Compound & Space group & Method & Shear modulus μ [GPa] & Modulus of elasticity [GPa] \\
\hline
monoclinic Nb2Te2S & P21/m & r2SCAN meta-GGA & 37 & 94 \\
WAs2 & C2/m & r2SCAN meta-GGA & 95 & 238 \\
HSiAsO3 & Pnma & r²SCAN+D4 & 15 & 36 \\
orthorhombic IrV2B2 & Pnnm & r2SCAN meta-GGA & 155 & 397 \\
hexagonal ScAuO2 & P63/mmc & r²SCAN+rVV10 & 43 & 118 \\
monoclinic ordered Ba0.25Sr0.75Ag & Pm & r2SCAN meta-GGA & 14 & 36 \\
hexagonal Nb4CuTe2Se6 & P63mc & r2SCAN meta-GGA & 25 & 63 \\
orthorhombic NiScB2 & Pnma & r2SCAN meta-GGA & 148 & 354 \\